Computed values

DFT (r2SCAN) run on Yb2ZnOsO6 in #12 finished: net magnetic moment μ = 0.00 μB per atom
DFT (r2SCAN) run on La3Co7Pt2 in R-3m finished: net magnetic moment μ = 0.15 μB per atom
DFT (r2SCAN) run on MnNbPdSe4 in #8 finished: net magnetic moment μ = 0.00 μB per atom
DFT (r2SCAN) run on V4CrRu5 in P4/mmm finished: net magnetic moment μ = 0.11 μB per atom
DFT (r2SCAN) run on Li2EuSi in #59 finished: net magnetic moment μ = 1.75 μB per atom
DFT (r2SCAN) run on Sc2Si in #62 finished: net magnetic moment μ = 0.61 μB per atom
DFT (r2SCAN) run on Ba8Pt2Ag3 in #12 finished: net magnetic moment μ = 0.06 μB per atom
r²SCAN+rVV10 run on Ni2VTe2Se in #11 finished: net magnetic moment μ = 0.00 μB per atom